LDA gives anatase TiO$_{2}$ co-doped with 1 Er and 1 Ta on Ti sites per 16 formula units (stress-free P1 cell, most stable atomic arrangement found, axes from the ideal anatase lattice (a ≤ b), evaluated for a single domain at 0 K with strain clamped) (remark: the same calculation in r2SCAN+rVV10 missed its lab check; the cell is polar, so this may be a frozen ferroelectric's response) a b-axis large-signal dielectric constant κ for a ±1 MV/cm field swing of 56.8, a ΔP$_{b}$ at 1 MV/cm (stiffer polarity) of 4.90 μC/cm2, an energy-storage density W at E = 1 MV/cm (E ∥ b, stiffer polarity) of 2.43 J/cm³, a ΔP$_{b}$ from 0 to 1 MV/cm (E ∥ b, softer sense) of 4.99 μC/cm2 and a W$_{st}$ (1 MV/cm, E ∥ b, softer sense) of 2.49 J/cm³.
PBEsol predicts that anatase TiO$_{2}$ co-doped with 2 Y and 1 W on Ti sites per 16 formula units (stress-free P1 cell, most stable atomic arrangement found, axes from the ideal anatase lattice (a ≤ b), evaluated for a single domain at 0 K with strain clamped) (remark: the same calculation in r2SCAN+rVV10 missed its lab check; the cell is polar, so this may be a frozen ferroelectric's response) has a b-axis large-signal dielectric constant κ for a ±1 MV/cm field swing of 52.1, a ΔP$_{b}$ at 1 MV/cm (stiffer polarity) of 4.46 μC/cm2, an energy-storage density W at E = 1 MV/cm (E ∥ b, stiffer polarity) of 2.21 J/cm³, a ΔP$_{b}$ from 0 to 1 MV/cm (E ∥ b, softer sense) of 4.58 μC/cm2 and a W$_{st}$ (1 MV/cm, E ∥ b, softer sense) of 2.29 J/cm³.
LDA gives rutile-structured TiO$_{2}$ with 1 gadolinium substituted for titanium and 1 interstitially incorporated hydrogen per 16 formula units (lowest in energy of the configurations sampled, zero-stress P1 structure, undistorted rutile axes a ≤ b, monodomain at 0 K with strain held fixed) (remark: the same calculation in r2SCAN+rVV10 missed its lab check; the rutile cell can't hold a distortion that may lower it; seems to include a switch that may be irreversible; the cell is polar, so this may be a frozen ferroelectric's response; undoped rutile TiO2 comes out much too soft) an ε$_{r}$ along c between E = −1 and +1 MV/cm of 222, a field-induced polarisation along c at 1 MV/cm, stiffer sense of 14.73 μC/cm2, a volumetric energy density stored at a c-axis bias of 1 MV/cm of the stiffer polarity of 6.81 J/cm³, a polarization change ΔP from 0 to 1 MV/cm along the softer of the ±c directions of 24.32 μC/cm2 and a U$_{stored}$ (E = 1 MV/cm, E ∥ c, softer polarity) of 11.04 J/cm³.
LDA gives In/Ta-substituted CaTiO$_{3}$ in the perovskite structure (1 Ti-site In and 1 Ti-site Ta per 8 f.u.) (minimum-energy configuration among those sampled, fully optimized, P1 symmetry, a ≤ b ≤ c in pseudocubic notation, monodomain, clamped-cell response at 0 K) (remark: the same calculation in r2SCAN+rVV10 missed its lab check; the cell is polar, so this may be a frozen ferroelectric's response; r2SCAN+rVV10 overestimates undoped CaTiO3's permittivity) a large-signal ε$_{r}$ (E ∥ a, ±1 MV/cm) of 115, an induced polarization P$_{ind}$ (1 MV/cm, E ∥ a, stiffer sense) of 8.83 μC/cm2, a dielectric energy density under 1 MV/cm applied in the less polarizable sense along a of 4.00 J/cm³, an induced polarization P$_{ind}$ (1 MV/cm, E ∥ a, softer sense) of 11.29 μC/cm2 and a W$_{st}$ (1 MV/cm, E ∥ a, softer sense) of 5.01 J/cm³.
LDA gives Ca-doped rock-salt BaO (2 Ca replacing Ba in 16 formula units) (one quasi-random cell, stress-free, space group Fmm2, pseudocubic axes a ≤ b ≤ c, single domain at 0 K and fixed strain) (remark: not checked against measurements; functionals disagree on whether it's polar; the cell is polar, so this may be a frozen ferroelectric's response) a b-axis large-signal dielectric constant κ for a ±1 MV/cm field swing of 103, a field-induced polarization along b at 1 MV/cm of 9.07 μC/cm2 and a stored energy density at 1 MV/cm along the b axis of 2.61 J/cm³.
LDA gives the perovskite compound KTaO$_{3}$ ((110) film at +2% biaxial strain, space group Cmm2, pseudocubic axes a ≤ b, single domain at 0 K and fixed strain) (remark: the same calculation in r2SCAN+rVV10 missed its lab check; the cell is polar, so this may be a frozen ferroelectric's response; the soft mode is very sensitive to the pseudopotentials) a ΔD/(ε$_{0}$ ΔE) normal to the film between E = ±1 MV/cm of 100, an out-of-plane polarization change ΔP$_{⊥}$ under an applied field of 1 MV/cm of 8.78 μC/cm2 and an out-of-plane W$_{st}$ at 1 MV/cm of 4.18 J/cm³.
LDA gives anatase TiO2 with 1 Sc for Ti and 1 interstitial Li in 16 formula units (lowest arrangement found, stress-free, space group Pmm2, the ideal anatase cell's axes a ≤ b, single domain at 0 K and fixed strain) (remark: the same calculation in r2SCAN+rVV10 missed its lab check; the cell is polar, so this may be a frozen ferroelectric's response) a large-signal ε$_{r}$ (E ∥ a, ±1 MV/cm) of 61.9, an induced polarization P$_{ind}$ (1 MV/cm, E ∥ a) of 5.39 μC/cm2 and an energy storage density at 1 MV/cm along the a axis of 2.63 J/cm³.
r2SCAN+rVV10 with PBEsol's Born charges and ε∞ predicts that a perovskite cell of 8 BaTiO$_{3}$ units with co-substitution of 2 Ba by La and 2 Ti by Sc (one SQS configuration, stress-free cell, SG Cm, axes ordered a ≤ b ≤ c (pseudocubic), single domain, 0 K, fixed strain) (remark: this method missed its lab check; the cell is polar, so this may be a frozen ferroelectric's response) has an ε$_{r}$ along c between E = −1 and +1 MV/cm of 75.1, a field-induced polarisation along c at 1 MV/cm, stiffer sense of 4.80 μC/cm2, a volumetric energy density stored at a c-axis bias of 1 MV/cm of the stiffer polarity of 2.31 J/cm³, a polarization change ΔP from 0 to 1 MV/cm along the softer of the ±c directions of 8.33 μC/cm2 and a U$_{stored}$ (E = 1 MV/cm, E ∥ c, softer polarity) of 4.94 J/cm³.
PBEsol gives a perovskite cell of 8 SrTiO$_{3}$ units with co-substitution of 2 Sr by Na and 2 Ti by Ta (one SQS configuration, stress-free cell, SG Cm, axes ordered a ≤ b ≤ c (pseudocubic), single domain, 0 K, fixed strain) (remark: the same calculation in r2SCAN+rVV10 missed its lab check; seems to include a switch that may be irreversible; the cell is polar, so this may be a frozen ferroelectric's response; omits the quantum motion that keeps real SrTiO3 non-polar) an ε$_{r}$ along c between E = −1 and +1 MV/cm of 200, a field-induced polarisation along c at 1 MV/cm, stiffer sense of 7.88 μC/cm2, a volumetric energy density stored at a c-axis bias of 1 MV/cm of the stiffer polarity of 3.60 J/cm³, a polarization change ΔP from 0 to 1 MV/cm along the softer of the ±c directions of 27.36 μC/cm2 and a U$_{stored}$ (E = 1 MV/cm, E ∥ c, softer polarity) of 12.72 J/cm³.
LDA gives Zn/Nb-substituted SrHfO$_{3}$ in the perovskite structure (1 Hf-site Zn and 2 Hf-site Nb per 8 f.u.) (lowest-energy arrangement found, stress-free, space group P-1, pseudocubic axes with a ≤ b ≤ c, single domain at 0 K, clamped strain) (remark: not checked against measurements) a b-axis large-signal dielectric constant κ for a ±1 MV/cm field swing of 37.2, a field-induced polarization along b at 1 MV/cm of 3.20 μC/cm2 and a stored energy density at 1 MV/cm along the b axis of 1.60 J/cm³.
PBEsol gives the Ruddlesden-Popper phase Sr$_{4}$Ti$_{3}$O$_{10}$ with 2 La-for-Sr and 2 Na-for-Sr substitutions per 2 formula units (lowest arrangement found, stress-free, space group Pc, the ideal Ruddlesden-Popper cell's axes a ≤ b, single domain at 0 K and fixed strain) (remark: the same calculation in r2SCAN+rVV10 missed its lab check; the Ruddlesden-Popper cell can't hold tilts that may lower it; the cell is polar, so this may be a frozen ferroelectric's response; its symmetry isn't settled) a b-axis large-signal dielectric constant κ for a ±1 MV/cm field swing of 106, a ΔP$_{b}$ at 1 MV/cm (stiffer polarity) of 8.70 μC/cm2, an energy-storage density W at E = 1 MV/cm (E ∥ b, stiffer polarity) of 3.96 J/cm³, a ΔP$_{b}$ from 0 to 1 MV/cm (E ∥ b, softer sense) of 9.95 μC/cm2 and a W$_{st}$ (1 MV/cm, E ∥ b, softer sense) of 4.54 J/cm³.
PBEsol gives Sc/Ta-substituted BaZrO$_{3}$ in the perovskite structure (1 Zr-site Sc and 1 Zr-site Ta per 8 f.u.) (lowest-energy arrangement found, stress-free, space group P2/m, pseudocubic axes with a ≤ b ≤ c, single domain at 0 K, clamped strain) (remark: not checked against measurements; its symmetry isn't settled) a large-signal ε$_{r}$ (E ∥ a, ±1 MV/cm) of 63.9, an induced polarization P$_{ind}$ (1 MV/cm, E ∥ a) of 5.57 μC/cm2 and an energy storage density at 1 MV/cm along the a axis of 2.72 J/cm³.
LDA predicts that anatase TiO$_{2}$:La,Li (1 La replacing Ti, 1 interstitial Li, 16-formula-unit cell) (stress-free P1 cell, most stable atomic arrangement found, axes from the ideal anatase lattice (a ≤ b), evaluated for a single domain at 0 K with strain clamped) (remark: the same calculation in r2SCAN+rVV10 missed its lab check; the cell is polar, so this may be a frozen ferroelectric's response) has a b-axis large-signal dielectric constant κ for a ±1 MV/cm field swing of 48.1, a ΔP$_{b}$ at 1 MV/cm (stiffer polarity) of 4.11 μC/cm2, an energy-storage density W at E = 1 MV/cm (E ∥ b, stiffer polarity) of 2.04 J/cm³, a ΔP$_{b}$ from 0 to 1 MV/cm (E ∥ b, softer sense) of 4.22 μC/cm2 and a W$_{st}$ (1 MV/cm, E ∥ b, softer sense) of 2.13 J/cm³.
PBEsol gives Mg-doped SrZrO$_{3}$ perovskite (1 Mg replacing Sr per 8 f.u.) (unstressed, Pm symmetry, axes ordered a ≤ b ≤ c (pseudocubic), single domain, 0 K, fixed strain) (remark: not checked against measurements; the cell is polar, so this may be a frozen ferroelectric's response) a b-axis large-signal dielectric constant κ for a ±1 MV/cm field swing of 33.8, a field-induced polarization along b at 1 MV/cm of 2.91 μC/cm2 and a stored energy density at 1 MV/cm along the b axis of 1.45 J/cm³.
PBEsol gives perovskite BaZrO3 with 1 Zn for Zr and 2 Nb for Zr in 8 formula units (lowest arrangement found, stress-free, space group P4/m, pseudocubic axes a ≤ b ≤ c, single domain at 0 K and fixed strain) (remark: not checked against measurements) an ε$_{r}$ along c between E = −1 and +1 MV/cm of 77.7, a change in c-axis polarization from 0 to 1 MV/cm of 6.79 μC/cm2 and a stored energy density ∫E dP from 0 to 1 MV/cm along c of 3.21 J/cm³.
LDA gives N/F-substituted SrZrO$_{3}$ in the perovskite structure (1 O-site N and 1 O-site F per 8 f.u.) (minimum-energy configuration among those sampled, fully optimized, P1 symmetry, a ≤ b ≤ c in pseudocubic notation, monodomain, clamped-cell response at 0 K) (remark: not checked against measurements; the cell is polar, so this may be a frozen ferroelectric's response) a large-signal ε$_{r}$ (E ∥ a, ±1 MV/cm) of 32.9, an induced polarization P$_{ind}$ (1 MV/cm, E ∥ a, stiffer sense) of 2.82 μC/cm2, a dielectric energy density under 1 MV/cm applied in the less polarizable sense along a of 1.41 J/cm³, an induced polarization P$_{ind}$ (1 MV/cm, E ∥ a, softer sense) of 2.82 μC/cm2 and a W$_{st}$ (1 MV/cm, E ∥ a, softer sense) of 1.42 J/cm³.